MS0 run on In4AsPBi2 (I-4, no. 82) finished: excess enthalpy over a mechanical mixture of I-42d In2AsBi and I-42d In2PBi = 0.518 meV atom⁻¹